Computed values

Within PET-OMat-S (machine-learned potential), TiWCu2Ge4 in P4mm (remark: without LO-TO splitting) is found to have an ω_max(Γ) of 258 cm-1.

Within r2SCAN, Al4PAs3 in Amm2 (under 6 GPa) is found to have a unit cell dimension a of 3.892 angstrom, a length of lattice vector b of 7.783 angstrom, a unit-cell parameter c of 11.00 angstrom, a mass per unit volume of 3.624 g/cm³, an average nearest-neighbour interatomic distance of 2.365 angstrom and a shortest As–neighbor distance in the first coordination shell of 2.387 angstrom.